First-principles data

Formula	Space group	Method	Result	observed
Ni	Fm-3m	r2SCAN	largest atomic moment 0.81 μB; magnetisation 0.82 T; size of the spin polarisation at Fermi level 76 %; lead of parallel spins over the best other order 92 meV per magnetic atom	ordered moment 0.6 μB (fcc, for Ni, 0 K, neutron diffraction), saturation magnetisation 0.6 T (99% purity)
CrVO4-type InVO$_{4}$	-	r2SCAN+rVV10	shear modulus 45 GPa; Young's modulus 116 GPa	-